We ran r²SCAN+rVV10 on C14H9O10S2Yb [P-1] and found that its electron density of states mass is 20 m_e, its effective density of conduction states at 300 K is 2.3e+21 per cm³, its distance to the next conduction band of its spin is 1.42 eV, its hole mass is 8.6 m_e, its hole density of states mass is 11 m_e and its effective density of valence states at 300 K is 9.4e+20 per cm³.

We ran r²SCAN+rVV10 on C14H14N4O7 [P21] and found that its electron density of states mass is 4.2 m_e, its effective density of conduction states at 300 K is 2.1e+20 per cm³, its distance to the next conduction band is 0.13 eV, its hole mass is 3.7 m_e, its hole density of states mass is 3.5 m_e and its effective density of valence states at 300 K is 1.7e+20 per cm³.

When AsOF3 [P1] is calculated with r²SCAN+rVV10, the electron density of states mass is 0.75 m_e, the effective density of conduction states at 300 K is 1.6e+19 per cm³, the distance to the next conduction band is 2.36 eV, the hole mass is 3.9 m_e, the hole density of states mass is 4.9 m_e and the effective density of valence states at 300 K is 2.8e+20 per cm³.

We ran r²SCAN+rVV10 on K2AtF [P4/nmm] and found that its electron density of states mass is 0.34 m_e, its effective density of conduction states at 300 K is 5e+18 per cm³, its distance to the next conduction band is 1.05 eV, its hole mass is 2.2 m_e, its hole density of states mass is 4.7 m_e and its effective density of valence states at 300 K is 2.6e+20 per cm³.

We ran r²SCAN+rVV10 on PdO2 [P63mc] and found that its electron density of states mass is 2.8 m_e, its effective density of conduction states at 300 K is 1.2e+20 per cm³, its distance to the next conduction band is 0.67 eV, its hole mass is 4.2 m_e, its hole density of states mass is 14 m_e and its effective density of valence states at 300 K is 1.3e+21 per cm³.

When Ba3Ge6O9N4 [P3] is calculated with r2SCAN meta-GGA, the electron density of states mass is 0.40 m_e, the effective density of conduction states at 300 K is 6.4e+18 per cm³, the distance to the next conduction band is 1.71 eV, the hole mass is 12 m_e, the hole density of states mass is 15 m_e and the effective density of valence states at 300 K is 1.4e+21 per cm³.

We ran r2SCAN meta-GGA on Pr2(CN2)NBr [Cmmm] and found that its electron density of states mass is 0.69 m_e, its effective density of conduction states at 300 K is 1.4e+19 per cm³, its distance to the next conduction band is 0.93 eV, its hole mass is 1.3 m_e, its hole density of states mass is 1.6 m_e and its effective density of valence states at 300 K is 5.2e+19 per cm³.

When MgZn2Mn3O8 (magnesium zinc manganese oxide) [P1] is calculated with r²SCAN+U, the electron density of states mass is 3.2 m_e, the effective density of conduction states at 300 K is 1.4e+20 per cm³, the distance to the next conduction band of its spin is 0.21 eV, the hole mass is 3.3 m_e, the hole density of states mass is 5.3 m_e and the effective density of valence states at 300 K is 3e+20 per cm³.